Simulation summary

According to DD-PBE0 on HSE06 geometries, Ru on Al's site in alpha-Al2O3 (R-3c) (charge 0, spin 1/2, about C3 symmetry, nucleus: Al with 6 O at 1.84 to 2.02 Å, 2.67 Å from the atom with the most spin) (remark: the isotropic part lacks core polarization) has an isotropic component of the aluminum-27 hyperfine interaction of 1.05 MHz and a ²⁷Al anisotropic hyperfine constant b (A∥ = a + 2b) of 0.86 MHz. At the r²SCAN on HSE06 geometries level, Ti-site Ir in tetragonal TiSrO<sub>3</sub> (I4/mcm) (charge +1, spin 1, about C1 symmetry, nucleus: O with 1 Ir at 1.88 Å, 1 Ti at 2.13 Å and 2 Sr at 2.68 to 2.69 Å, 1.88 Å from the atom with the most spin) (remark: some of the distortion may be the host's own; in a test radical the isotropic part was over 25% off the all-electron value) shows a ¹⁷O isotropic hyperfine coupling constant of -16.4 MHz and a ¹⁷O anisotropic HFCC A<sub>aniso</sub> (A∥ = A<sub>iso</sub> + 2A_aniso) of 10.9 MHz. At the ωB97M-V//ωB97X-D3(BJ) level, the reactant complex of the gas-phase ligand exchange Ru(acac)3 + BH3 → RuH(acac)2 + BH2OC(CH3)(CHC(CH3)(O)) (doublet; acac: acetylacetonate) (remark: not checked against measurements) shows a relative enthalpy at 298 K (vs. separated reactants) of -73.0 kJ/mol. According to LAK with a full core hole on r²SCAN geometries, an O atom (neighbours Ga at 1.88 Å (which has 4 O), Ga at 1.96 Å (4 O), Zn at 2.15 Å (3 O), In at 2.16 Å (5 O); 2.33 Å from the defect) at an O vacancy (charge 0; the missing O was bonded to 2 In, 1 Ga and 1 Zn; nearest metals Zn at 1.7 Å, Ga at 2.0 Å, In at 2.4 Å, In at 2.6 Å and Ga at 3.2 Å) in amorphous InGaZnO_x (In/Ga/Zn molar ratio 4/1/1) (1 eV smearing, energy calibration from the experimental ZnO peak position) (remark: such values missed their lab check; a learned potential made the glass) has a rising-edge energy at 0.25 Mb in the O K-edge absorption spectrum of 532.33 eV, an O K-edge XAS centroid (528–548 eV) of 538.56 eV, a position of the 1st of 3 absorption peaks at the O K edge of 536.5 eV, an E<sub>peak</sub> (O K-edge XAS, 2nd of 3 peaks) of 538.2 eV and an energy of the 3rd of 3 peaks in the O K-edge XAS spectrum of 544.8 eV. According to r²SCAN, amorphous W<sub>4</sub>N with one W atom replaced by K (mean of the per-site values) (remark: a learned potential made the glass) has a Bader charge on the K atom of 0.47 e, an atomic volume of K from Bader analysis of 12.9 Å^3, a m_K of 0 μ_B and a minimum interatomic distance to K of 2.47 Å. According to DD-RSH-CAM, interstitial Au in CaF2 (Fm-3m) (remark: the guest may have taken a host atom's site) has a nearest-neighbor Au-F distance (charge state +3) of 1.87 Å, a nearest-neighbor Au-F distance (charge state +2) of 2.04 Å and a nearest-neighbor Au-Ca distance (charge state -1) of 2.59 Å. At the RPBE//r²SCAN+rVV10 level, the etch reaction TiO2(s) + 4 CH3COOH(g) → Ti(CH3COO)4(g) + 2 H2O(g) of TiO<sub>2</sub>(s) (I41/amd) (remark: only r2SCAN+rVV10 has a lab check's verdict; the last uptake includes an O atom's return to its site) shows a net reaction energy per atom removed of 0.43 eV. At the r²SCAN ΔSCF on r²SCAN+rVV10 geometries level, a Cl atom (bonded to Al; accepting 2 H bonds from O) of intact adsorbed AlMe2Cl on amorphous Si2N2O with 1.7 NH2, 3.4 OH and 3.4 NH per nm² (coverage 0.85 per nm²) (remark: its lab check passed, but had no case like this; one small patch, and a learned potential made the glass; the surface is metastable, as it has a lower form) shows a Cl 2p3/2 BE (vs. E<sub>vac</sub> of the adsorbate-free surface, one-point calibration to experiment) of 203.94 eV. At the r²SCAN+rVV10 level, the band of the Si-Cl stretch of Cl bonded to Si (one mode per cell) at the reacting site before the step Cl* + H* → HCl(g) (with one atom from each of two neighbouring top atoms that aren't dimerised (SiH-Cl and GeH-H); each site atom also has an outer H) on (2×1) Si(001) with H termination everywhere else (supercell cross-section 2.4 nm²) (remark: not checked against measurements) shows an infrared intensity I<sub>⊥</sub> (per cell, field perpendicular to the surface plane) of 24 km/mol. At the GGA-PBEsol level, randomly placed Ir atoms on Ta sites in Ta (Im-3m) (3.0 per 100 lattice sites) shows a minimum Ir–Ir nearest-neighbor distance of 2.94 Å, a minimum interatomic distance r<sub>min</sub> for Ir-Ta pairs of 2.73 Å and a minimum Ta–Ta nearest-neighbor distance of 2.77 Å. According to TASK on r²SCAN+rVV10 geometries, γ-InSe (R3m) doped with Sn on 2% of the In sites (3.4×10²⁰ cm⁻³) (bulk layered crystal, periodic array of neutral dopants, site beside 3 Se and 1 In (in its layer's upper half, along z), at the undoped r2SCAN+rVV10 lattice, site symmetry m, no spin-orbit coupling) (remark: not checked against measurements; another form is close in energy, and other methods may prefer it) has a projection of the CBM state onto Sn of 5.4 % and a conduction-band-edge spin splitting ΔE<sub>c</sub> (minority − majority) of -0.210 eV. According to HSE06 on r²SCAN geometries, an In atom (bonded to 5 O and 1 H; to 6 O without the defect; 2.04 Å from the defect) at an O vacancy holding one H (charge +1; as H on metal; the missing O was bonded to 4 In; nearest metals In at 2.0 Å, In at 2.0 Å, In at 2.3 Å, In at 3.6 Å and In at 3.6 Å) in amorphous InGaZnO_x (In/Ga/Zn molar ratio 5/1/3) (remark: such values missed their lab check, which had only other elements; a learned potential made the glass) has a QCC C_Q for In-115 of -182 MHz.